Simulation summary

amorphous SiO$_2$ with 4.1 OH/nm², isopropoxodimethylaluminium adsorbed on a full inhibitor layer of (dimethylamino)trimethylsilane (bound by SiMe3(NMe2) + H* → SiC3H9* + C2H7N; 2.8 per nm²), 1.45 nm² supercell by rev-vdW-DF2//r2SCAN+rVV10 (remark: not checked against measurements; one patch of a glass that a learned potential made; the slab has a lower form) => E$_{ads}$ of the molecule (negative = bound) -0.52 eV
clean Ru(0001), tricarbonyl(2,3-dimethylbutadiene)ruthenium adsorbed on a full inhibitor layer of 3-hexyne (bound by hexyne → C6H9* + ½ H2; 3.2 per nm²), less one molecule per cell,, 1.57 nm² supercell by r2SCAN+rVV10 (remark: not checked against measurements; the adsorbed precursor has a lower state, perhaps behind a barrier) => E$_{ads}$ of the molecule (negative = bound) -0.55 eV
amorphous Si$_3$N$_4$ with surface densities of 4.3 NH$_2$ and 4.3 NH per nm², hexanethiol adsorbed, 1.16 nm² supercell by rev-vdW-DF2//r2SCAN+rVV10 (remark: not checked against measurements; one patch of a glass that a learned potential made; the slab has a lower form) => E$_{ads}$ of the molecule (negative = bound) -0.80 eV
bare TiN(100), MoCl5 adsorbed on a full inhibitor layer of butanethiol (bound by BuSH → C4H9S* + ½ H2; 5.6 per nm²), 1.78 nm² cell by r2SCAN+rVV10 (remark: not checked against measurements; the adsorbed precursor is ionized, so this holds only at about one per cell; the reference layer relaxed to a lower form) => E$_{ads}$ of the molecule (negative = bound) -1.02 eV